First-principles data

Calculations on the reaction of [Cu(H2O)6]²⁺ with CHN4⁻ in water to give [Cu(CHN4)(H2O)4]⁺ and 2 H2O (ligand, in any protonation state: tetrazolate) with LC-ωPBE-D3(BJ)/SMD//B3LYP-D4 with no outer waters (remark: the same calculation in ωB97M-V/SMD missed its lab check; the method's mean absolute error on like measurements is 8.8 log units) yield a log K for binding at 25 °C of 11.7. With r²SCAN+rVV10, we obtain for the etch step (*O)3SiF + HF(g) → (*O)2SiF2 + *OH (HF breaking the Si-O back bond) on SiO2 (amorphous, free surface OH: 1.4 nm⁻²) (cleavage of the 1.66 Å bond of the Si initially coordinated by F at 1.58 Å and O at 1.62, 1.64 and 1.66 Å, cell area 1.45 nm²) (remark: not checked against measurements; one patch of a glass that a learned potential made; one site of one small amorphous model; the surface is metastable, as it has a lower form) a pre-reaction adsorption energy (negative = favorable) of -0.47 eV, a product energy relative to the separated reactants of -1.96 eV and a reaction energy at the most favourable site found (product relative to separated reactants) of -2.01 eV. With HSE06 on r²SCAN geometries, we obtain for an O atom (bonded to 1 In and 2 Ga; 3.85 Å from the defect) at interstitial H (charge +1; as a hydroxyl; nearest metals Ga at 2.2 Å, Ga at 2.5 Å, Ga at 2.7 Å, In at 2.8 Å and Ga at 3.3 Å) in non-crystalline In–Ga–Zn oxide with [In]:[Ga]:[Zn] = 2:2:1 (remark: such values missed their lab check; a learned potential made the glass) a NQCC C_Q for ¹⁷O of 5.59 MHz. Calculations on substitutional F on the S sublattice next to an adjacent V_S in the same S sublayer of unsupported monolayer 2H-MoS2 with dielectric-dependent range-separated hybrid r²SCAN yield a thermodynamically stable charge state with the Fermi level at mid-gap of 0.00 e, a most positive thermodynamically stable charge of 1 e and a lowest accessible stable charge state q of -1 e. Calculations on a Ta atom (bonded to 5 N, and to 2 Rh of the surface) of intact adsorbed Ta(NMe2)5 on pristine Rh(111) (areal coverage of 1.01 per square nanometer) with r²SCAN ΔSCF on r²SCAN+rVV10 geometries (remark: not checked against measurements; at best metastable, as a reacted form is lower; less sure for a transition metal in a compound) yield a core-level Ta 4f7/2 binding-energy shift (relative to Ta bonded to 5 N in gaseous Ta(NMe2)5, after adding the adsorbate-free surface's work function) of 0.20 eV, an initial-state part of the Ta 4f7/2 shift (relative to Ta bonded to 5 N in gaseous Ta(NMe2)5, after adding the adsorbate-free surface's work function) of 2.56 eV and a final-state (screening) part of the Ta 4f7/2 shift (relative to Ta bonded to 5 N in gaseous Ta(NMe2)5, after adding the adsorbate-free surface's work function) of -2.36 eV. With r²SCAN on r²SCAN+rVV10 geometries, we obtain for a surface Ru atom (bonded to H and 9 Ru, and to Si of the adsorbate; 1.2 Å below the adsorbate-free surface's top heavy atom) beside reacted SiH2Cl2 (split into ClHSi (on O and Ru), H (on Ru) and Cl (on Ru)) on Ru(0001) with one hcp-bound O atom per four top-layer Ru atoms (2×2 periodicity) (areal coverage of 0.99 per square nanometer) (remark: other products may be lower) a ground-state partial charge on Ru from Bader analysis of -0.31 e and a final-state partial charge on Ru from Bader analysis, including the charge of the core hole of -0.60 e. Calculations on polar orthorhombic (Pca21) ZrO2 with Sc on 6.25% of the cation sites and V on 6.25% of the cation sites (stress-free, one quasi-random Zr28Sc2V2O64 cell, single domain, axis 1 the long one and 3 along the polarization as counted from fluorite) with DFT-HSE06 (remark: not checked against measurements; the polar phase is strongly distorted) yield a piezoelectric strain constant d33 of -2.0 pm/V, a piezoelectric strain constant d31 of -6.6 pm/V, a piezoelectric strain constant d32 of -3.0 pm/V, a piezoelectric strain constant d15 of -11.8 pm/V, a piezoelectric strain constant d24 of 7.5 pm/V and a thin-film piezoelectric coefficient d33,f along c, substrate-clamped of -4.28 pm/V. With PBE0-D3(BJ)//ωB97X-D3(BJ), we obtain for the gas-phase dissociation HfF2(NMe2)2 → HfF2(NMe2) + NMe2 (remark: not checked against measurements) a 0 K bond dissociation energy of 3.87 eV.